First-principles data

We ran MACE-MPA-0 (machine-learned potential) on B2 ScRu (110) (6.8 Å thick layer) and found that its surface energy is 1.9 J m-2.

We ran r2SCAN on Cu2 S1 (001) [P4_32_12] (13.0 Å thick layer) and found that its electron affinity (EA) is 3.4 eV. Experiment gives Cu2 S1 (P21/c) an electron affinity of 4.2 eV (p-type).

When C substituting for N (site 1 of 2) in beta-Si3N4 [P63/m] (1 in 16) is calculated with PBEsol, the total spin moment per cell is 1 μ_B and the largest atomic spin magnetic moment is 0.373 μ_B.

When KNaTa2O6 [P4/mmm] is calculated with PBE, the a is 4.005 Å and the c-axis lattice parameter is 8.006 Å.

We ran r2SCAN+rVV10 on a 2D form of S1 Se5 Sn3 [Cm] (4 layers thick) (remark: doubtful) and found that its electron affinity (EA) is 5.2 eV.

We ran LDA on a 2D form of Bi1 Cd1 Cl1 O2 [P2_1/m] (2 layers thick) and found that its ionisation energy is 7.3 eV.

When the point defect Ni_Mn in As1 Bi1 Ca1 Mn1 [I-4m2] (at a (001) biaxial strain of +3% (ordered structure's axes), site fraction 1/10) is calculated with PBE (remark: doubtful: the moment doesn't fit the electron count, so bands are partly filled on this k-mesh), the total spin moment per cell is 3.286 μ_B and the largest atomic spin magnetic moment is 3.524 μ_B.

When a 2D form of As4 S3 Se3 is calculated with HSEsol (remark: doubtful), the ionisation energy is 6.3 eV.

When the neutral point defect S_W in a sheet of S1 Se1 W1 (36-atom cell, μi = μi(pure element)) is calculated with PBEsol (remark: doubtful: it includes the strain energy of another functional's geometry), the E_f is 5.7 eV.

When the point defect As_Te (site 1 of 4) in S1 Sb4 Se1 Te4 [P1] (1/12 substitution) is calculated with PBE, the energy of substitution is 0.6 eV.

We ran PBEsol on the neutral point defect V_Cl in a sheet of Cl2 Cu2 P2 W1 (28-atom supercell) (remark: doubtful) and found that its ionisation energy is 4.7 eV.

When Pb1 Se5 Sn4 (100) [I4/mmm] (4.3 Å thick layer) is calculated with PBE, the surface energy is 0.1 J m-2.

When C1 S1 Tl2 V1 [P-6m2] is calculated with HSE06, the magnetization M is 0.2 Bohr magnetons per atom.

We ran r2SCAN on L10 NiPt and found that its calculated bandgap is 0.0 eV. In experiments on Pt0.5Ni0.5 (alloy, disordered fcc, Fm-3m), the band gap is 0 eV (a metal, no gap).

When a 2D form of 2H-SnS2 (4 layers thick) is calculated with r2SCAN, the calculated minimum direct band gap is 2.021 eV. When bulk SnS2 (CdI2 type, P-3m1) is measured, the smallest direct gap is 2.88 eV (single crystal, forbidden direct transitions, optical absorption).

We ran rev-vdW-DF2 on the (11-20) surface of NaTaO3 [R3c] (5.5 Å film) and found that its calculated minimum direct band gap is 3.988 eV. When bulk NaTaO3 (orthorhombic, Pnma) is measured, the band gap is 4.1 eV (direct).

When Mo1 Ta1 W1 (010) [Fmm2] (4.5 Å thick layer) is calculated with PBEsol, the surface energy is 3.1 J m-2.

We ran PET-OMat-S+D3(BJ) (machine-learned potential) on Ga1 In3 S4 [P3m1] and found that its arithmetic mean of the Voigt and Reuss shear moduli is 16.97 GPa, its VRH Young's modulus is 43.47 GPa, its c11 is 78.47 GPa, its c12 is 28.32 GPa, its c13 is 14.27 GPa and its c33 is 43.94 GPa.

When a 2D form of tetragonal BiOCl [P4/nmm] (layer count 1) is calculated with HSE06@PBE, the calculated bandgap is 3.8 eV. Experimentally, BiOCl (P4/nmm) has a band gap of 3.21 eV (undoped).

When the (010) surface of BiSbSTe2 [Cm] (6.3 Å film) is calculated with PBEsol, the mean nearest-neighbor separation is 2.728 Å, the film thickness t from the outermost nuclear positions is 5.225 Å and the min. internuclear distance is 2.506 Å.

When Cs2MgTiBr6 [P-3m1] is calculated with PET-OMat-S (machine-learned potential), the Debye temperature ΘD from the average sound velocity is 110.3 K.

We ran r2SCAN on Co2 In1 N1 Ti1 [P4/mmm] (remark: doubtful) and found that its energy of mixing ΔE_mix (reference states: Ti3InN and Co3InN, both in space group Pm-3m) is -24.14 meV atom⁻¹.

We ran PBE+D3(BJ) on alpha-quartz GeO2 and found that its calculated bandgap is 3.2 eV. In experiments on it, the band gap is 6.6 eV (hexagonal, quartz type).

We ran PBE on N5 Ti3 Zr2 (100) [C2/m] (4.5 Å thick layer) and found that its E_vac − EF is 3.7 eV.

When Sc (111) [Fm-3m] (8.1 Å thick layer) is calculated with r2SCAN, the mean density of states in a window of roughly ±0.2 eV centred on EF is 2.092 states/eV per atom.

We ran LDA on Ge1 Mg2 N4 Si1 [Pc] and found that its directional harmonic mean hole mass ⟨1/mh*⟩⁻¹ is 1.514 mₑ.

We ran optB88-vdW on the point defect As_S (next to 3 Ta) in Mo1 S4 Ta1 [P-6m2] (with 25% arsenic) (remark: doubtful) and found that its mean density of states in a window of roughly ±0.4 eV centred on EF is 0.302 states/eV per atom.

We ran PBEsol on Ca1 F8 Zn3 [Pm-3m] and found that its me* is 0.43 mₑ.

When S5 Se3 Sn4 [R3m] is calculated with r2SCAN, the a is 7.494 Å and the c-axis lattice parameter is 18.53 Å.

We ran r2SCAN+D3(BJ) on the neutral point defect V_S (next to 1 Hf and 2 Ti) in Hf2 S6 Ti1 [C2/m] (27-atom supercell) and found that its total spin moment per cell is 1.998 μ_B and its largest atomic spin magnetic moment is 0.619 μ_B.

We ran SevenNet-l3i5+D3(BJ) (machine-learned potential) on the neutral point defect V_In (site 1 of 6) in In2 S1 Se1 [Cm] (36-atom cell, μi = μi(pure element)) and found that its E_f is 2.2 eV.

We ran PBE on C1 N2 Nb3 [P-6m2] and found that its a is 2.991 Å and its c-axis lattice parameter is 8.611 Å.